First-principles data

compound	system	method	remark	result
bare Ru(0001)	reaction Ru(EtCp)2 → C14H17Ru* + H* (by C-H scission; Ru(EtCp)2 = bis(ethylcyclopentadienyl)ruthenium) at a full inhibitor layer of (diethylamino)trimethylsilane (bound by SiMe3(NEt2) → SiC7H18N* + ½ H2; 1.9 per nm²), less one molecule per cell,, 1.57 nm² cell	rev-vdW-DF2//r2SCAN+rVV10	not checked against measurements; the inhibitors move aside, over an unknown barrier	reaction energy (from the separated reactants to the adsorbed products) -1.98 eV
β-Si3N4(0001) with 6.0 OH and 6.0 NH per nm², carrying the product of O-H* + Mo(MeCp)(CO)2(NO) → O-Mo(CO)2(NO)* + MeCpH	reaction Mo(CO)2(NO)* + H2 → MoH(CO)2(NO)* + H* (with that H on an atom that held the fragment), simulation cell cross-section 1.50 nm²	r2SCAN+rVV10	the precursor's own reaction is doubtful; the slab has a lower form	H-N distance at the transition state (a bond that the reaction forms) 1.25 Å; Mo-H distance at the transition state (a bond that the reaction forms) 1.85 Å; H-H distance at the transition state (a bond that the reaction breaks) 1.12 Å; lower bound on the transition state's imaginary frequency 888 cm-1